Computed values

hexagonal intermetallic Rb₂CdZnBi₂ [#187] by BEEF-vdW => B_0 17 GPa
monoclinic ordered Sn₀.₄Si₀.₁Ge₀.₅ [#8] by PET-OMat-S (machine-learned potential) => volume per atom 28.1 Å³ per atom
ZrP2O6F2 [P-3m1], +1% biaxial strain in the (0001) plane by rVV10 => volume per atom 13.9 Å³ per atom
trigonal RbKCu₂Se₂ (rubidium potassium copper selenide) [#164] by PET-OMat-S+D3(BJ) (machine-learned potential) => B_0 41 GPa
monoclinic La₃YSe₈ (lanthanum yttrium selenide) [#8] by HSE06 hybrid DFT => calculated band gap E_g 1.77 eV
rhombohedral CsNa₂ScCl₆ (cesium sodium scandium chloride) [#146] by GGA-PBEsol => elastic stiffness constant C33 28.19 GPa, elastic stiffness constant C44 5.91 GPa, Hill-averaged Poisson ratio 0.323, speed of sound (longitudinal, polycrystalline) 3.064 km s⁻¹, v_t (polycrystal) 1.565 km s⁻¹, θ_D from the mean sound velocity 172.4 K
hexagonal intermetallic NbIrGa [#189] by HSE06 hybrid DFT => electronic DOS in a window of about ±0.2 eV centered on the Fermi energy 0.297 states/eV per atom
GaAlAsSb [Pmm2], -0.5% biaxial strain in the (001) plane by PET-OMAD-S (machine-learned potential) => volume per atom 25.6 Å³ per atom
monoclinic Al₂BiSbTe₄ [#10] by GGA-PBEsol => volume per atom 27.1 Å³ per atom
La2Rh4FeNiB2 [I4/mmm] by r2SCAN meta-GGA => crystal density 9.100 g/cm^3, average distance from each atom to its closest neighbor 2.268 Å, lattice constant a 6.044 Å, c 8.248 Å, Fe-site bond length averaged over the 2 nearest neighbours 2.087 Å
tetragonal KBa₂PO [#123] by r2SCAN meta-GGA => hole effective mass m_h* harmonically averaged over directions 0.245 m_0
hexagonal Fe₆BSi₂ [#189] by r2SCAN meta-GGA => electronic DOS in a window of about ±0.4 eV centered on the Fermi energy 0.418 states/eV per atom, DOS spin polarization near E_F -55.69 %, Γ-point frequency of the computational cell's topmost phonon branch 611.3 cm-1, largest local spin magnetic moment μ_spin 2.498 Bohr magnetons
tetragonal Fr₂AsCl₅ [#107], biaxial ε_∥ = +0.75%, (001) plane by GGA-PBEsol => calculated band gap E_g 3.14 eV
tetragonal BeCN₂ [#119] by PBE0-1/3 => calculated smallest valence-to-conduction band gap at the same k-point 7.048 eV
orthorhombic intermetallic ScSn [#63] by GGA-PBEsol => volume per atom 23.0 Å³ per atom
tetragonal LuGeS [#129] by LDA (VWN) => electronic DOS in a window of about ±0.2 eV centered on the Fermi energy 0.305 states/eV per atom